Computed values

When AlScB₂N₄ (space group Pm, #6) is calculated with PBEsol, the E_f is -1.10 eV atom⁻¹.
When Pt₂LaGeSi (space group P4/nmm, #129) is calculated with PBEsol (remark: doubtful: it includes the strain energy of another functional's geometry), the E_f is -1.07 eV atom⁻¹.